Ti4CN2 (space group Cmcm) | DFT (r2SCAN) | imaginary part of the interband dielectric function at 3 eV: 11 | imaginary part of the interband dielectric function at 5 eV: 8.6
ZnMoNb6 (space group I4/mmm) | DFT (r2SCAN) | orbital-resolved DOS at E_F for Nb 4d (eV⁻¹ per Nb atom): 1.14 | orbital-resolved DOS at E_F for Mo 4d (eV⁻¹ per Mo atom): 0.65 | orbital-resolved DOS at E_F for Zn 3d (eV⁻¹ per Zn atom): 0.046
RhCa2B (space group R3m) | r2SCAN+rVV10 | unscreened Drude ħω_p: 4.41 eV | lowest principal unscreened plasma frequency: 2.49 eV | lowest volume plasmon energy E_p: 8.80 eV | Q_LSP (−ε′/ε″) at 633 nm: 0.16 | solar-weighted absorptance of an optically thick sample: 39 % | visible transmittance T_vis at a film thickness of 10 nm: 36 %
Ca5AsN5 (space group Pbcm) | hybrid DFT (HSE06) | computed smallest valence-to-conduction band separation at the same k-point: 2.88 eV | bandgap calculated with spin–orbit coupling (SOC): 2.88 eV
InZnSr (space group C2/m) | DFT (r2SCAN) | R at λ = 450 nm: 52 % | R at λ = 550 nm: 60 % | R at λ = 633 nm: 62 % | R at λ = 650 nm: 61 %
ScNiPd (space group C2/m) | DFT (r2SCAN) | color coordinate L*: 78 | CIELAB a*: 1 | yellowness (b*): 1 | metric chroma C*_ab: 2
MnAgSe2 (space group Pm) | DFT (r2SCAN) | electron density-of-states effective mass: 1.9 m_e | CB effective density of states at 300 K: 6.5e+19 per cm³ | energy difference from the first conduction band to the next with the same spin: 1.17 eV | energy of the opposite-spin conduction band minimum above the CBM: 0.08 eV | hole mass: 0.54 m_e | hole DOS effective mass: 0.35 m_e
In2ZnCo3 (space group P4/mmm) | DFT (r2SCAN) | ρλ product along the least favorable axis: 31.7 ×10⁻¹⁶ Ω m²
CoRhSb6 (space group C2/m) | DFT (r2SCAN) | main component V_zz of the EFG tensor at Co: -1.86 ×10²¹ V/m² | EFG asymmetry (Co): 0.46 | Co NQCC (absolute value): 18.9 MHz | max. NQR freq. (Co): 3.96 MHz | main component V_zz of the EFG tensor at Rh: -2.49 ×10²¹ V/m² | EFG asymmetry (Rh): 0.39
Mn2TaTi2 (space group Cmcm) | DFT (r2SCAN) | magnetisation μ_0M: 0.041 T | spin polarization at the Fermi level: -20 %
Pt3Ni2O8 (space group C2/m) | hybrid DFT (HSE06) | computed band-gap energy: 2.8 eV
CsPCl6 (space group R-3m) | r2SCAN+rVV10 | cesium 5p occupation number per atom: 6.0 | occupied Cs 5p band center relative to the valence band maximum: -6.40 eV | phosphorus 3p occupation number per atom: 2.6 | chlorine 3p occupation number per atom: 5.3 | occupied Cl 3p band center relative to the valence band maximum: -1.99 eV
Tm3Sb (space group P4_2/n) | r2SCAN+rVV10 | C_abs/V of a small sphere in water (400–700 nm): 21 μm²/μm³ | C_abs/V of a small sphere in water (700–1350 nm): 6.9 μm²/μm³
BSe (space group P-3m1) | r2SCAN+rVV10 | m_n* parallel to the (001) plane: 0.33 m_e | electron effective mass m_e* along the c direction: 0.46 m_e
LiEu2AlC4N8 (space group C2/c) | r2SCAN shifted to the HSE06 gap | RI at 589 nm (30° from the c axis): 1.70 | refractive index at 589 nm in a direction 60° from the a axis: 2.00 | b-axis refractive index at 589 nm: 2.40
C10H8Br2N2Pb (space group C2/c) | r2SCAN+rVV10 | rigidity modulus: 3.1 GPa | Young's modulus: 8.5 GPa | ν: 0.38 | ρ: 2.86 g/cm³ | inverse volume compressibility: 10.9 GPa | A^U: 6.9
SnInF6 (space group Fm-3m) | DFT (r2SCAN) | indium 5s occupation number per atom: 0.6 | In 5s-band center vs. E_F (occupied states): -6.90 eV | indium 5p occupation number per atom: 0.5 | In 5p-band center vs. E_F (occupied states): -7.33 eV | tin 5s occupation number per atom: 1.0 | Sn 5s-band center vs. E_F (occupied states): -6.21 eV
SnBiF5 (space group C2/c) | DFT (r2SCAN) | electron effective mass m_e* along the c direction: 0.42 m_e | electron effective mass along the b axis: 0.57 m_e | conduction-band effective mass along the bc-plane normal: 19 m_e
CuAu6Ga (space group I4/mmm) | DFT (r2SCAN) (remark: metallic, and in good metals electrons carry most of the heat) | K/μ: 6.83 | longitudinal wave velocity: 3.26 km/s | transverse wave speed c_T: 1.14 km/s | average acoustic velocity: 1.30 km/s | Debye characteristic temperature: 152 K | lower limit of lattice thermal conductivity: 0.48 W/(m·K)
Rb2SrP2O7 (space group C2/c) | r2SCAN shifted to the HSE06 gap | absorption threshold for vertical transitions at α = 1 μm⁻¹: 7.76 eV | computed absorption onset relative to the band gap: 1.17 eV | absorption threshold for vertical transitions at α = 10 μm⁻¹: 8.61 eV | absorption coefficient at 589 nm from direct transitions: 0.00 per μm | photovoltaic efficiency limit of a 0.5 μm film from direct optical transitions: 0.0 %
K2NaCu2Br6 (space group C2/m) | r2SCAN+rVV10 | heat of formation: -1.2 eV/atom
Pt3LaP (space group I4mm) | DFT (r2SCAN) | C_abs/V of a small sphere in water (400–700 nm): 15 μm²/μm³ | C_abs/V of a small sphere in water (700–1350 nm): 5.9 μm²/μm³
Mn3Si3O10 (space group C2/c) | r2SCAN+U | electron effective mass m_e* along the c direction: 4.5 m_e | electron effective mass along the b axis: 25 m_e | conduction-band effective mass along the bc-plane normal: 43 m_e
C2H9Ag2N2S3Sb (space group Pc) | r2SCAN+rVV10 | hull distance: 50 meV/atom | E_coh: 3.63 eV/atom | ρ: 3.50 g/cm³ | formation enthalpy with spin-orbit coupling: -0.244 eV/atom